1. B2 CoFe (space group Pm-3m), (110) surface, 12.1 Å film: WC magnetic moment 2.27 μB per atom
2. LiAsSe2 (space group C2/m), (110) surface, 16.2 Å film: MACE-MPA-0 (machine-learned potential) surface energy 0.08 J/m²
3. InAl3AsPSb2 (space group Pmm2): r²SCAN calculated widest gap near the Fermi level 0.879 eV, calculated gap between filled and empty levels 0.879 eV
4. SnZr3O4F6 (space group Fm-3m): PBEsol density 5.897 g/cm³, mean distance to the nearest neighbour 2.175 Å, lattice constant a 10.87 Å, mean distance from Sn to its 4 nearest neighbours 2.503 Å